{"compound": "TiO₂ in the rutile structure", "system": "monodomain C2/c phase under (111) epitaxial strain of +2%, referred to ideal rutile axes a ≤ b, fixed-strain response at 0 K", "method": "LDA", "remark": "the same calculation in r2SCAN+rVV10 missed its lab check; functionals give different space groups; undoped rutile TiO2 comes out much too soft", "smallest principal value of the zero-frequency dielectric tensor": 161, "intermediate principal static dielectric constant": 202, "highest principal value of the static permittivity tensor": 930}